Simulation summary

rev-vdW-DF2//r2SCAN+rVV10 run on amorphous MoO3 with 4.1 OH per nm² (a model of molybdenum's native oxide), carrying the product of Mo(MeCp)(CO)2(NO) → Mo(MeCp)(CO)(NO)* + CO, reaction Mo(MeCp)(CO)(NO)* + H2 → MoH(CO)(NO)* + MeCpH, slab cell with a surface area of 1.46 nm² (remark: not checked against measurements; one patch of a glass that a learned potential made; the precursor's own reaction is doubtful) finished: energy of the adsorbed products relative to the separated reactants = 0.59 eV
optB88-vdW//r2SCAN+rVV10 run on amorphous SiO2 surface with an OH density of 4.1 nm⁻², H2O adsorbed on a full inhibitor layer of CF3COOH (bound by CF3COOH + OH* → C2O2F3* + H2O; 3.4 per nm²), slab cell with a surface area of 1.45 nm² (remark: r2SCAN+rVV10 missed its lab check on layers' densities and losses; one patch of a glass that a learned potential made; the slab has a lower form) finished: energy of molecular adsorption, with negative values meaning bound = -0.59 eV
r2SCAN+rVV10 run on clean Ru(0001) surface, reaction Ru(tmm)(CO)3 → C7H5O3Ru* + H* (by C-H scission; Ru(tmm)(CO)3 = tricarbonyl(trimethylenemethane)ruthenium) at a full inhibitor layer of butyltrihydroxysilane (bound by Si(nBu)(OH)3 → SiC4H11O3* + ½ H2; 5.1 per nm²), slab cell with a surface area of 1.57 nm² (remark: not checked against measurements; from a constrained structure, not a true saddle; the inhibitors move aside, over an unknown barrier) finished: apparent activation energy relative to the separated reactants = 3.39 eV, surface reaction barrier starting from the adsorbed state = 3.81 eV, ΔE‡ shift of the TS level by the inhibitor (inhibited − uninhibited, best site on each) = 7.03 eV
ωB97M-V//r2SCAN+rVV10 run on fully H-covered 4H-SiC(0001) with one adatom on each top Si site, reaction Si-H* + Hf(OtBu)4 → Si-OtBu* + HfH(OtBu)3 (Hf(OtBu)4 = tetrakis(tert-butoxo)hafnium), slab cell with a surface area of 1.56 nm² (remark: r2SCAN+rVV10 missed its lab check on barriers; a lower path may exist; on the hexagonally stacked one of this polytype's two terraces) finished: surface reaction barrier starting from the adsorbed state = 2.86 eV, apparent activation energy relative to the separated reactants = 1.98 eV